Q: What does HSE06 on r2SCAN geometries give for a single In impurity atom in glassy SiO2 with 1 OH group to 6 Si (charge state 0, ground-state site in each structural model, averaged over models) (remark: not checked against measurements; the glass is a bond-switching model)?
A: The solution energy (against a free In atom) is 0.00 eV.

Q: What does r2SCAN + transition-state theory give for H_i defect in amorphous In-Ga-Zn oxide, cation ratio In:Ga:Zn = 2:2:1 (168-atom supercell, sample 6) (remark: a learned potential made the glass; the activation energy is too high, to judge by measurements; corrected for the glass's own relaxation)?
A: The log10 of the defect's diffusivity in cm²/s (charge +1, at 100 °C) is -19.0, the log10 of the defect's diffusivity in cm²/s (charge +1, at 200 °C) is -15.2, the log10 of the defect's diffusivity in cm²/s (charge +1, at 300 °C) is -12.8 and the log10 of the defect's diffusivity in cm²/s (charge +1, at 400 °C) is -11.1.

Task: estimate the transition-state theory on r2SCAN+rVV10 result for the reaction Si2H6(g) → Si2H5* + H* (dissociative adsorption) at the two atoms of one dimer (bare Si and bare Si) on clean Si(001)-(2×1) with one As atom in the nearest equivalent top-layer site not bonded to the reaction site (2.36 nm² slab cell) (remark: this method missed its lab check on barriers).
Answer: log10 of the rate constant of crossing the barrier in s⁻¹ (from the adsorbed state, 800 °C) 10.8 and log10 of the rate constant of crossing the barrier in s⁻¹ (from the adsorbed state, 1000 °C) 10.9

Q: What does ωB97M-V//ωB97X-D3(BJ) give for the gas-phase dissociation SrMe2⁻ → SrMe + CH3⁻ (remark: not checked against measurements)?
A: The dissociation energy at 0 K is 2.62 eV.

Q: What does rev-vdW-DF2 give for SiF3N(CH3)2 on the silicon-terminated (021) surface of C49-phase TiSi2 (lattice parameters a < c < b)?
A: The zero-point energy change on adsorption is 0.02 eV, the net Bader charge on the adsorbate is -0.01 e, the work function change on adsorption (one adsorbate per 1.36 nm²) is -0.33 eV and the highest harmonic wavenumber of the adsorbate is 3023 cm-1.

Q: What does transition-state theory on rev-vdW-DF2//r2SCAN+rVV10 give for the reaction HfCp2Cl2 → C10H9Cl2Hf* + H* (by C-H scission; HfCp2Cl2 = dichlorobis(cyclopentadienyl)hafnium) on bare copper(111) (0.88 nm² supercell, gas pressure 10 Pa) (remark: this method missed its lab check on sticking probabilities; assumes that the H is carried off)?
A: The log10 of the net rate per site in s⁻¹, ignoring competing reactions (150 °C) is -7.9, the log10 of the net rate per site in s⁻¹, ignoring competing reactions (250 °C) is -6.7, the log10 of the net rate per site in s⁻¹, ignoring competing reactions (350 °C) is -5.8 and the log10 of the net rate per site in s⁻¹, ignoring competing reactions (450 °C) is -5.1.

Task: estimate the DFT (r2SCAN) result for an O atom (bonded to 1 In and 2 Ga; 3.05 Å from the defect) at interstitial H (charge +1; as a hydroxyl; nearest metals Ga at 2.3 Å, Zn at 2.5 Å, Zn at 2.7 Å, In at 2.8 Å and In at 3.5 Å) in a-InGaZnO4 obtained at a quenching rate of 270 K ps⁻¹ (remark: such values missed their lab check; a learned potential made the glass; includes a lasting rearrangement of the glass).
Answer: quadrupole coupling C_Q of ¹⁷O 5.56 MHz and field-gradient asymmetry η 0.12

Task: estimate the ωB97M(2)//PBE0-D3(BJ) result for the gas-phase reaction P(OMe)3 + H2O → P(OH)(OMe)2 + MeOH (remark: not checked against measurements).
Answer: reaction enthalpy at 298 K 8.0 kJ/mol